Simulation summary

## cubic Y2O3 (space group Ia-3), Cl on O's site, charge 0, spin 1/2, about C1 symmetry, nucleus: Y with 5 O at 2.18 to 2.44 Å and 1 Cl at 2.64 Å, with the most spin
HSE06 results
remark: hardly checked against measurements for such a metal; the orbital term is left out, and may be large; the isotropic part lacks core polarization
⁸⁹Y Fermi contact coupling a_iso: -88.3 MHz
Y-89 axial HFCC b (A∥ = a_iso + 2b): -4.84 MHz